[r2SCAN] amorphous Ga-Zn oxide (Ga:Zn = 1:2), O atom (bonded to 2 Ga; to 2 Ga and 1 Zn without the defect; 2.27 Å from the defect) at an O vacancy (charge +2; the missing O was bonded to 1 Ga and 2 Zn; nearest metals Ga at 1.9 Å, Zn at 2.6 Å, Zn at 3.0 Å, Ga at 3.0 Å and Zn at 3.6 Å) (remark: such values missed their lab check; a learned potential made the glass): quadrupole coupling C_Q of ¹⁷O = -6.63 MHz, field-gradient asymmetry η = 0.36